{"compound": "Al₂ScB₃N₆", "space_group": "Cm", "system": "neutral boron monovacancy (site 2 of 3), simulation box of 36 atoms", "method": "r2SCAN+D3(BJ)-ATM", "net spin magnetic moment per cell [μ_B]": 1, "largest single-site spin moment (m_max) [μ_B]": 0.416}
{"compound": "PdRb₂F₆(111)", "space_group": "Fm3̄m", "system": "film 9.9 angstroms in thickness", "method": "r²SCAN", "ionization potential [eV]": 7.39}
{"compound": "Zn2SnSe4", "space_group": "P-42m", "system": "neutral Zn-on-Sn antisite, 28-atom cell, from the pure elements", "method": "optB88-vdW", "remark": "doubtful: it includes the strain energy of another functional's geometry", "defect formation enthalpy ΔHf [eV]": 1.17}
{"compound": "Zn₂La₁₃", "space_group": "P1̄", "system": "neutral lanthanum monovacancy (site 1 of 7), simulation box of 30 atoms", "method": "vdW-DF-C09", "electronic DOS in a window of about ±0.4 eV centered on the Fermi energy [states/eV per atom]": 1.456}
{"compound": "AgScCa₂Te₄", "space_group": "P2/m", "method": "vdW-DF-C09", "calculated HOMO-LUMO gap [eV]": 0.163}
{"compound": "PtTe₂", "space_group": "P6₃mc", "system": "two-dimensional (2D) nanosheet, layer count 3", "method": "HSE06+D3(BJ)", "electronic DOS in a window of about ±0.2 eV centered on the Fermi energy [states/eV per atom]": 0.184}
{"compound": "AuCuMn₂Zr₁₂", "space_group": "Cmmm", "method": "PET-OMat-S (machine-learned potential)", "transverse sound velocity vt of the polycrystalline aggregate [km/s]": 2.238, "Debye temperature (elastic) [K]": 274.0}
{"compound": "ZrTi3Zn8", "space_group": "P3m1", "system": "neutral Ti vacancy (next to 1 Ti, 12 Zn and 3 Zr), 36-atom cell", "method": "HSE06", "electronic DOS in a window of about ±0.4 eV centered on the Fermi energy [states/eV per atom]": 0.362, "spin polarization ratio near the Fermi energy [%]": -3.78, "net spin magnetic moment per cell [μ_B]": 14.98, "largest single-site spin moment (m_max) [μ_B]": 1.481}